Computed values

Formula & Symmetry & Functional & Result & experimental value \\
\hline
Ir1 Na1 S2 & P-3m1, trigonal & DFT-r2SCAN & density 6.46 g/cm3; formation energy ΔE$_{cp}$ relative to the most competing phases -68 meV per atom; crystal binding energy relative to isolated atoms 4.39 eV atom⁻¹ & - \\
Dy3 S6 Sc1 & R3, rhombohedral & DFT-r2SCAN & density 4.99 g/cm3; formation energy ΔE$_{cp}$ relative to the most competing phases 33 meV per atom & - \\
Bi4 Ti3 Tm1 & Fmmm, orthorhombic & DFT-r2SCAN & density 10.22 g/cm3; formation energy ΔE$_{cp}$ relative to the most competing phases -7 meV per atom; density of states at the Fermi level 0.38 per eV per atom & - \\
Rb2PdI2Br4 & I4/mmm & r2SCAN+rVV10 & density 4.70 g/cm3; formation energy ΔE$_{cp}$ relative to the most competing phases 7 meV per atom; crystal binding energy relative to isolated atoms 2.72 eV atom⁻¹ & - \\
CsB2F7 & P1 & DFT-PBE & density 2.66 g/cm3; crystal binding energy relative to isolated atoms 5.08 eV atom⁻¹ & - \\
CuHg2AsSe4 & Cm & r2SCAN+rVV10 & density 7.01 g/cm3; crystal binding energy relative to isolated atoms 2.61 eV atom⁻¹ & - \\
La2 Li1 Ni1 O6 & R-3, rhombohedral & r2SCAN+U & density 6.57 g/cm3; formation energy ΔE$_{cp}$ relative to the most competing phases 61 meV per atom; density of states at the Fermi level 0.47 per eV per atom & - \\
HgAl2CrCl8 & P-4 & r2SCAN+U & density 2.78 g/cm3; formation energy ΔE$_{cp}$ relative to the most competing phases 69 meV per atom & - \\
Cl10 K2 Ni3 Tl2 & C2/m, monoclinic & r2SCAN+U & density 3.97 g/cm3; formation energy ΔE$_{cp}$ relative to the most competing phases 9 meV per atom & - \\
As2 Gd2 Pt1 & P6$_{3}$/mmc, hexagonal & DFT-r2SCAN & density 9.61 g/cm3; formation energy ΔE$_{cp}$ relative to the most competing phases 26 meV per atom; crystal binding energy relative to isolated atoms 5.38 eV atom⁻¹; density of states at the Fermi level 0.16 per eV per atom & - \\
Nb2Mo2O11 & C2/m & DFT-r2SCAN & density 3.75 g/cm3; formation energy ΔE$_{cp}$ relative to the most competing phases 15 meV per atom; crystal binding energy relative to isolated atoms 6.13 eV atom⁻¹ & - \\
Fe3 K2 Li1 Se4 & P2, monoclinic & DFT-r2SCAN & density 4.21 g/cm3; formation energy ΔE$_{cp}$ relative to the most competing phases 43 meV per atom; crystal binding energy relative to isolated atoms 3.61 eV atom⁻¹ & - \\
sodium metaperiodate & Pnc2, orthorhombic & DFT-r2SCAN & density 4.64 g/cm3; crystal binding energy relative to isolated atoms 2.96 eV atom⁻¹ & NaIO4 (tetragonal, I41/a): density 4174 kg/m³, or 4.174 g/cm³ (298 K) \\
CsFeCl4 & Ama2 & r2SCAN+U+rVV10 & density 3.00 g/cm3 & CsFeCl4 (BaSO4 type, Pnma): density 2.74 g/cm³ (single crystal) \\
Bi1 Br3 Hg3 & P31m, trigonal & r2SCAN+D4 & density 7.79 g/cm3; formation energy ΔE$_{cp}$ relative to the most competing phases 56 meV per atom & - \\
K2V4F13 & I4/mmm & DFT-r2SCAN & density 3.52 g/cm3; formation energy ΔE$_{cp}$ relative to the most competing phases 56 meV per atom; crystal binding energy relative to isolated atoms 4.87 eV atom⁻¹ & - \\
Ca1 Cu4 In1 & F-43m, cubic & DFT-r2SCAN & density 7.32 g/cm3; formation energy ΔE$_{cp}$ relative to the most competing phases 22 meV per atom; crystal binding energy relative to isolated atoms 3.53 eV atom⁻¹; density of states at the Fermi level 0.45 per eV per atom & - \\
aluminium trifluoride & Cmmm, orthorhombic & DFT-r2SCAN & density 2.97 g/cm3; formation energy ΔE$_{cp}$ relative to the most competing phases 17 meV per atom; crystal binding energy relative to isolated atoms 5.41 eV atom⁻¹ & AlF3 (R-3c): cohesive energy 2067.5 kJ/mol, or 5.3571 eV per atom (298 K, enthalpy of atomisation at 298.15 K); AlF3 (trigonal, R-3c): density 3.1 g/cm³ \\
Mn2 Se4 Sn1 & Cmmm, orthorhombic & r2SCAN+rVV10 & density 5.71 g/cm3; formation energy ΔE$_{cp}$ relative to the most competing phases 13 meV per atom; crystal binding energy relative to isolated atoms 3.74 eV atom⁻¹; density of states at the Fermi level 0.02 per eV per atom & - \\
Al1 Na1 Se2 & I4/mcm, tetragonal & r2SCAN+rVV10 & density 3.82 g/cm3; formation energy ΔE$_{cp}$ relative to the most competing phases 11 meV per atom; crystal binding energy relative to isolated atoms 3.77 eV atom⁻¹ & - \\
dimanganese nitride & P4$_{2}$/mnm, tetragonal & DFT-r2SCAN & density 6.03 g/cm3; formation energy ΔE$_{cp}$ relative to the most competing phases 5 meV per atom; crystal binding energy relative to isolated atoms 4.24 eV atom⁻¹; density of states at the Fermi level 0.29 per eV per atom & Mn2N (phase not stated): density 6.51 g/cm³ (X-ray) \\
potassium lithium molybdate & P6$_{3}$, hexagonal & DFT-r2SCAN & density 3.02 g/cm3; formation energy ΔE$_{cp}$ relative to the most competing phases -3 meV per atom; crystal binding energy relative to isolated atoms 5.08 eV atom⁻¹ & - \\
PbSe & I41/amd & r2SCAN+rVV10 & density 8.35 g/cm3; formation energy ΔE$_{cp}$ relative to the most competing phases 36 meV per atom; crystal binding energy relative to isolated atoms 3.54 eV atom⁻¹ & PbSe (Fm-3m): cohesive energy 523 kJ/mol (heats of formation); PbSe (clausthalite, Fm-3m): density 8.1 g/cm³ (288 K) \\
zircon-type LuVO4 & I41/amd & r2SCAN+rVV10 & density 6.35 g/cm3; formation energy ΔE$_{cp}$ relative to the most competing phases -204 meV per atom; crystal binding energy relative to isolated atoms 6.78 eV atom⁻¹ & density 6.23 g/cm³ (zircon type) \\